Calculated properties

Compound & System & Functional & Theoretical band gap [eV] \\
\hline
monoclinic fergusonite LuNbO$_4$ & uniaxial strain ε = -1% along [010] & rev-vdW-DF2 & 3.65 \\